* the gas-phase ligand exchange MoHCl4 + SiH4 → MoH2Cl3 + SiH3Cl: ωB97X-D3(BJ) r(Mo–Cl) of the reacting bond in the first reactant 2.26 Å, MBO of the reacting Mo–Cl bond in reactant 1 1.12, Mo partial charge in the first reactant (Hirshfeld scheme) 0.61 e, length of the reacting Si–H bond in the second reactant 1.48 Å, Si–H Mayer bond order in the second reactant (reacting bond) 0.96, Hirshfeld (stockholder) charge of silicon in the second reactant 0.29 e
* gaseous Ti(CH3)3F: ωB97X-D3(BJ) magnitude of the dipole moment 1.58 D
* monoclinic ZrO2 [P21/c], La on Zr's site, net spin 3 μB at charge +2 and 2 μB at charge +1: hybrid DFT (HSE06) (remark: the same atoms are lower as another defect; the host also self-traps holes; such energies were too low in their lab check) vertical photoionization energy for hole emission from charge state +2 1.59 eV
* amorphous InGaO_x (In/Ga = 1/5), O atom (bonded to 3 In and 1 Ga; 2.79 Å from the defect) at an O vacancy holding two H (charge 0; as two H on metals; the missing O was bonded to 1 In and 2 Ga; nearest metals Ga at 2.0 Å, In at 2.0 Å, Ga at 2.4 Å, Ga at 3.0 Å and Ga at 3.2 Å): DFT (r2SCAN) (remark: not checked against measurements; a learned potential made the glass; with the core hole its sign may differ) O 1s binding energy shift without final-state effects, relative to the O average in the defect-free film 0.16 eV, initial-state chemical shift of the O 1s XPS binding energy from the same atom's defect-free value 0.05 eV
* Ni-site Sn in amorphous Ni₅₅W₄₅, mean over sites: DFT (r2SCAN) (remark: this method missed its lab check; a learned potential made the glass; some hops end in hardly any well; only 1 site gave a value; sites were chosen for an easy hop of the host's atom) vacancy-mechanism activation energy referenced to Ni self-diffusion, ΔE_m − E_b with E_b positive for attraction -0.07 eV
* Si(100)-2×1 with the dangling bond of every dimer atom saturated by one Cl, etch step (*Si)SiCl3 + H2O(g) → *SiH + SiCl3(OH)(g) (H2O breaking the last Si-Si back bond; once the site has reacted with 2 Cl2), 1.18 nm² cell: RPBE//r2SCAN+rVV10 (remark: not checked against measurements; includes the strain of a crowded layer) energy change on adsorption of the intact reactant (negative if bound) 0.49 eV
* SiO₂(101) (α-cristobalite, 4.9 single silanols/nm²), reaction O-W(NtBu)2(NMe2)* + NH3 → O-W(NtBu)2(NH2)* + HNMe2 (co-reactant's ligand exchange; following O-H* + W(NtBu)2(NMe2)2 → O-W(NtBu)2(NMe2)* + HNMe2; the grafted W is bonded to one O of the surface), 1.63 nm² cell: transition-state theory on rev-vdW-DF2//r2SCAN+rVV10 (remark: r2SCAN+rVV10 missed its lab check on barriers; a higher saddle may lie on the way; the products lie above the transition state) log10(r/s⁻¹) per free site from the gas at 1 Torr and 100 °C -2.9, log10(r/s⁻¹) per free site from the gas at 1 Torr and 200 °C -2.1, log10(r/s⁻¹) per free site from the gas at 1 Torr and 300 °C -1.6, log10(r/s⁻¹) per free site from the gas at 1 Torr and 400 °C -1.2, common logarithm of the rate coefficient in s⁻¹ for reaction from the adsorbed state at T = 100 °C -1.0, common logarithm of the rate coefficient in s⁻¹ for reaction from the adsorbed state at T = 200 °C 1.5
* CdI2-type hafnium disulfide, Re replacing Hf (ReHf): r2SCAN+rVV10 with HSE06 band edges (remark: spin-orbit coupling matters here, and is left out; less sure for a partly filled d or f shell; a charge may not be stable) charge-state transition level (-1/-2) referenced to the VBM 1.67 eV, charge-state transition level (-1/-2) under the CBM 0.19 eV
* shorted FeCAP made of (001)-oriented Pca21 HfO₂ and Pt(111) electrodes, 8 cation planes thick, fcc Pt strained to fit the film, abrupt single-domain model, polarization counted from cubic fluorite: TASK on r2SCAN+rVV10 geometries (remark: not checked against measurements; the electrode is strained by up to 6.2%; an electrode reconstructed) out-of-plane electric field in the film (negative when opposite to the polarization) 3.3 MV/cm
* bare β-Si3N4(0001), surface Si atom (bonded to 3 N, and to O of the adsorbate; 0.3 Å below the adsorbate-free surface's top heavy atom) beside reacted Mo(CO)6 (split into C5MoO5 (on N and Si) and CO (on N and Si)), coverage 0.67 per nm²: HSE06 ΔSCF on r2SCAN+rVV10 geometries (remark: its lab check passed, but had no case like this; the surface is metastable, as it has a lower form; other products may be lower) Si 2p3/2 binding energy (referenced to the vacuum level of the adsorbate-free surface, calibrated to one measured line) 107.09 eV, binding energy offset of the silicon 2p3/2 photoemission peak from the substrate's own peak 0.27 eV
* anatase-type TiO₂ containing 1 interstitial H and 1 Ti-site Lu for every 16 formula units, lowest arrangement found, stress-free, space group Pm, the ideal anatase cell's axes a ≤ b, single domain at 0 K and fixed strain: DFT (LDA) (remark: the same calculation in r2SCAN+rVV10 missed its lab check) ε_r along a between E = −1 and +1 MV/cm 64.9, induced polarization P_ind (1 MV/cm, E ∥ a, stiffer sense) 5.03 μC/cm², energy-storage density W at E = 1 MV/cm (E ∥ a, stiffer sense) 2.40 J/cm³, field-induced polarization along a at 1 MV/cm (softer sense) 6.30 μC/cm², stored energy density at 1 MV/cm along a (softer field polarity) 2.95 J/cm³
* clean Co(0001), band of the Mo-Cl stretch of Cl bonded to Co and Mo (mixed with the symmetric Co-O stretch of O bonded to two Co and Mo; 2 modes per cell) at the reacting site after the step MoO2Cl2 → MoOCl2* + O*, 0.8 nm² cell: DFT (PBEsol) (remark: the product may have lower forms) mean bond distance of the stretching bonds 2.335 Å
* solid Zn(C17H32N3)2 (C17H32N3 has SMILES CCN(CC)C(=NC1CCCCC1)[N-]C1CCCCC1), molecular crystal, space group P21/c, 4 formula units per primitive cell: rev-vdW-DF2 volumetric mass density 1.199 g/cm³, unit cell dimension along the unique axis 9.880 Å
* gaseous Ga(C13H25N2)(C4H9)2 (C13H25N2 has SMILES CC(=CC(C)=NC(C)(C)C)[N-]C(C)(C)C, C4H9 has SMILES [CH2-]C(C)C), from the crystal with space group P21/c, 4 formula units per primitive cell, hypothetical packing copied from the Al analogue: rev-vdW-DF2 dipole moment magnitude 1.92 D, mean Ga-N bond length 2.029 Å, mean Ga-C bond length 2.015 Å
* non-crystalline In–Ga–Zn oxide with [In]:[Ga]:[Zn] = 10:1:1, O atom (bonded to 3 In and 1 Zn; 2.92 Å from the defect) at an O vacancy holding one H (charge -1; as H on metal; the missing O was bonded to 3 In and 1 Zn; nearest metals In at 2.1 Å, In at 2.1 Å, Zn at 2.2 Å, In at 2.6 Å and Zn at 3.7 Å): LAK on r2SCAN geometries (remark: such values missed their lab check; a learned potential made the glass; it may ionize in a larger cell; metals trap two of the electrons, and in HSE06 such forms are almost never as stable as charge +1) ¹⁷O quadrupole coupling C_Q (eQV_zz/h) 2.64 MHz
* OH(ad) on a Rh(211) slab preloaded with 1.7 C5H4Et groups per nm², 1.78 nm² cell: rev-vdW-DF2 net Bader charge of the adsorbate -0.45 e, ΔΦ_ads 0.04 eV, highest unscaled harmonic adsorbate frequency ω_max 3580 cm^-1
* NaCl-type MgO supercell (16 f.u.) with 1 Ti and 2 Li substituting for Mg, lowest arrangement found, stress-free, space group I4/mmm, pseudocubic axes a ≤ b ≤ c: PBEsol on r2SCAN+rVV10 geometries (remark: this method missed its lab check) ε_∞ along a 3.47, ε_∞ along b 3.46, cc component of the high-frequency dielectric tensor ε_∞ 3.46
* 3C-silicon carbide [F4̄3m], Mn interstitial (Mnᵢ), charge +2, 5 unpaired electrons, no free-carrier scattering: PBEsol (partly with r2SCAN force constants) + T-matrix and Boltzmann transport (remark: the same calculation in r2SCAN missed its lab check on dopants that give free carriers; the defect's scattering is probably a little low; leaves out scattering by the defect's spin or reorientation; may not be converged in the phonon mesh; rough, as it's largely extrapolated to long waves) phonon thermal conductivity at room temperature and a defect density of 1 × 10²¹ cm⁻³ 83.9 W/(m K)
* amorphous Ga-Zn oxide (Ga:Zn = 1:5), Zn atom (with a share of the trapped electrons; neighbours O at 1.96 and 2.00 Å; H at 2.09 Å; nearest metal Zn at 2.46 Å; 1.55 Å from the defect) at an O vacancy holding one H (charge -1; as H on metal; the missing O was bonded to 4 Zn; nearest metals Zn at 1.6 Å, Zn at 1.8 Å, Zn at 2.1 Å, Zn at 2.3 Å and Zn at 3.1 Å): HSE06 on r2SCAN geometries (remark: such values missed their lab check; a learned potential made the glass; it may ionize in a larger cell; metals trap two of the electrons, and in HSE06 such forms are almost never as stable as charge +1) C_Q (e²qQ/h) of ⁶⁷Zn 28.1 MHz, quadrupolar asymmetry parameter η_Q 0.53
* 2H-tungsten diselenide [P6₃/mmc], vacancy-H pair (v(Se)–Hᵢ), 2H polytype, at the measured lattice, charge 0, Cs symmetry, local vibrational mode: the highest of 3: DFT (r2SCAN) fraction of the mode's kinetic energy localized on the defect's H atom 1, angle between the c axis and the displacement of the defect H atom 17 °
* thermal ALD of CoSi2 on Si-terminated CoSi2(111) from Co(EtCp)2, then SiH3Cl, doses: 10 Pa for 2 s then 100 Pa for 10 s, with 5 s purges: a mean-field microkinetic model on r2SCAN+rVV10//rev-vdW-DF2 (worse than guessing on published processes) (remark: this model missed its lab check; growth from the precursor alone may be false; the model has no sink for the precursor's carbon, so any that stays limits growth; some by-products' volatility is assumed; no growth of CoSi2, with solid SiC favoured; that may be false, as this functional puts deposition too far uphill) net Co growth per cycle at 200 °C 0.00 atoms/nm², net Si growth per cycle at 200 °C 0.00 atoms/nm², net Co growth per cycle at 400 °C 0.00 atoms/nm², net Si growth per cycle at 400 °C 0.00 atoms/nm²
* amorphous InGaO_x (In/Ga = 1/1), O atom (bonded to 1 In and 3 Ga; 2.54 Å from the defect) at an O vacancy with one H 3.2 Å away (charge -1; as H on metal; the missing O was bonded to 3 In and 1 Ga; the metals nearest to the vacant site are Ga at 1.7 Å, In at 1.8 Å, In at 2.5 Å, Ga at 3.6 Å and Ga at 3.7 Å): LAK on r2SCAN geometries (remark: such values missed their lab check; a learned potential made the glass; metals trap two of the electrons, and in HSE06 such forms are almost never as stable as charge +1) ¹⁷O quadrupole coupling C_Q (eQV_zz/h) -3.33 MHz
* Si(CH₂CH₂CF₃)(CH₃)₂-OSiH₃ cluster (model of a silylated oxide or low-k film) undergoing Si-O bond scission by water in aqueous solution, 3 further explicit waters, in pure water, associative path: ωB97M-V/SMD//B3LYP-D4 (remark: this method missed its lab check) gas-phase ΔE_el part of the activation Gibbs energy at 25 °C 94.7 kJ/mol, continuum solvation contribution to the Gibbs energy of activation at 25 °C -8.7 kJ/mol, contribution of the zero-point energy change to the free energy of activation at 25 °C 8.7 kJ/mol, thermal enthalpy component of the free energy barrier at 25 °C -2.3 kJ/mol, entropic contribution (−TΔS‡) to the Gibbs free energy of activation at 25 °C 53.6 kJ/mol
* CuAu-I ordered In₀.₅Ga₀.₅As, C-H pair (C(As)–Hᵢ), In and Ga in alternate (001) planes (the real alloy is mostly random), charge 0, Cs symmetry, local vibrational mode: the highest of 6, mainly a stretch of C-H: DFT (r2SCAN) (remark: the structure may be metastable in r2SCAN) change in harmonic wavenumber upon deuteration at the defect's H site -760.6 cm^-1, harmonic frequency ratio r = ω(H)/ω(D) for deuterium substitution of the defect's hydrogen 1.363, harmonic isotope shift ν(¹³C) − ν(¹²C) for substitution of the defect C atom -8.2 cm^-1
* Cu₂Al₃ [P3̄m1], C at a vacancy of Cu near Cu on Al's site, replacing one 1a Al atom: DFT (r2SCAN) (remark: may depend on the cell's size) distance from the C defect atom to the nearest Cu site of the perfect lattice 0.92 Å
* Pt₂Al₃ [P3̄m1], unsupported Ø 0.76 nm nanowire with [21̄1̄0] axial orientation, made, 12 atoms per repeat, as Al7Pt5: RPBE on rescaled r2SCAN geometries (remark: not checked against measurements) energy per atom relative to the bulk crystal at 0 K (excess atoms referenced to Pt metal) 0.845 eV atom⁻¹, surface energy per nominal area at 0 K (excess atoms referenced to Pt metal) 1.57 J/m2
* otherwise clean GaAs(110), reaction H* + H* → H2(g) (recombinative desorption) at two bonded surface atoms (Al-H and As-H), 1.35 nm² cell: transition-state theory on ωB97M-V//r2SCAN+rVV10 (remark: r2SCAN+rVV10 missed its lab check on barriers; a higher saddle may lie on the way) base-10 logarithm of the barrier-crossing rate constant in s⁻¹ at 400 °C 2.2, base-10 logarithm of the barrier-crossing rate constant in s⁻¹ at 550 °C 4.2, base-10 logarithm of the barrier-crossing rate constant in s⁻¹ at 700 °C 5.6
* vapor-phase conversion of MoOF₄ and TiCl₄ into MoOClF₃ and TiCl₃F by exchange of ligands: CCSD(T)//ωB97X-D3(BJ) (remark: not checked against measurements; part of the path wasn't followed, so the barrier may be higher; its basis overbinds saddles with such heavy atoms, so the barrier is probably too low) activation enthalpy ΔH‡ at 298 K relative to separated reactants (singlet pathway) 18.9 kJ/mol
* bare rutile GeO2(110), ordered monolayer of the carboxylic acid C9H18O2 (R-COOH → RCOO* + H*, R = octyl, H* on a surface anion), 4.2 molecules per nm², 3 per cell: rev-vdW-DF2 (remark: this kind of calculation missed its lab check; sensitive to the slab's thickness; such tilts were far too large; protons moved, so the layer isn't quite the equation's product) average chain tilt angle with respect to the surface normal 47.7 °
* H₂ adsorbed on the H-precovered (11.7 nm⁻²), Al/Ir-terminated IrAl(110) surface, 1.02 nm² cell: rev-vdW-DF2 intramolecular H–H bond length of the adsorbed species 0.75 Å
* bond scission step SiHCl₃* → SiHCl₂* + Cl* on the Ni/Si-terminated (111) facet of NiSi decorated with Ni adatoms at 7.8 nm⁻², 1.16 nm² cell: harmonic transition-state theory on RPBE//rev-vdW-DF2 (remark: an adsorbed state may be short-lived; only an estimate, as no saddle converged) log10 of the reverse reaction rate per site in s⁻¹ at unit coverages and 300 °C 0.8
* gas-phase dissociation Sc(NH2)(OiPr)2⁻ → Sc(OiPr)2 + NH2⁻: ωB97M-V//ωB97X-D3(BJ) (remark: not checked against measurements) dissociation energy (T = 0 K) 3.73 eV